According to PBEsol, wurtzite ZnO with Mg on 33.3% of the cation sites ((0001) film at +3% biaxial strain, one quasi-random Zn32Mg16O48 cell) (remark: the same calculation in r2SCAN+rVV10 missed its lab check) has a basal-plane high-frequency permittivity ε_∞,11, 3 ∥ c of 4.16 and an ε_∞,∥ of 4.23.
At the LDA level, magnesium- and silicon-codoped wurtzite Al₀.₆₇Sc₀.₃₃N, with 8.33% and 8.33% of cation sites occupied, respectively (unstressed, disorder represented by a single Al₂₄Sc₁₆Si₄Mg₄N₄₈ quasirandom cell) (remark: the same calculation in r2SCAN+rVV10 missed its lab check) shows a basal-plane high-frequency permittivity ε_∞,11, 3 ∥ c of 5.39 and an ε_∞,∥ of 5.71.
According to HSE06, magnesium- and hafnium-codoped wurtzite Al₀.₇₅Sc₀.₂₅N, with 2.08% and 2.08% of cation sites occupied, respectively (unstressed, disorder represented by a single Al₃₄Sc₁₂HfMgN₄₈ quasirandom cell) (remark: the same calculation in r2SCAN+rVV10 missed its lab check) has a basal-plane high-frequency permittivity ε_∞,11, 3 ∥ c of 4.65 and an ε_∞,∥ of 4.85.
According to r2SCAN, wurtzite GaN alloyed with Sc at 4.17% of the cation sites (unstressed, disorder represented by a single Ga₄₆Sc₂N₄₈ quasirandom cell) (remark: the same calculation in r2SCAN+rVV10 missed its lab check) has a basal-plane high-frequency permittivity ε_∞,11, 3 ∥ c of 5.43 and an ε_∞,∥ of 5.59.
According to r2SCAN+rVV10, wurtzite GaN with Be on 18.8% of the cation sites and compensating vacancies on 6.25% of the N sites (stress-free, one quasi-random Ga39Be9N45 cell) (remark: this method missed its lab check) has a basal-plane high-frequency permittivity ε_∞,11, 3 ∥ c of 5.27 and an ε_∞,∥ of 5.40.
At the LDA level, wurtzite Al₀.₈₃Sc₀.₁₇N alloyed with Gd at 8.33% of the cation sites (unstressed, disorder represented by a single Al₃₆Sc₈Gd₄N₄₈ quasirandom cell) (remark: the same calculation in r2SCAN+rVV10 missed its lab check) shows a basal-plane high-frequency permittivity ε_∞,11, 3 ∥ c of 5.30 and an ε_∞,∥ of 5.52.
At the HSE06 level, wurtzite Al₀.₆₇Sc₀.₃₃N alloyed with Gd at 16.7% of the cation sites (unstressed, disorder represented by a single Al₂₄Sc₁₆Gd₈N₄₈ quasirandom cell) (remark: the same calculation in r2SCAN+rVV10 missed its lab check) shows a basal-plane high-frequency permittivity ε_∞,11, 3 ∥ c of 5.18 and an ε_∞,∥ of 5.35.
At the LDA level, wurtzite AlN with B on 4.17% of the cation sites and Gd on 4.17% of the cation sites (stress-free, one quasi-random Al44B2Gd2N48 cell) (remark: the same calculation in r2SCAN+rVV10 missed its lab check) shows a basal-plane high-frequency permittivity ε_∞,11, 3 ∥ c of 4.71 and an ε_∞,∥ of 4.88.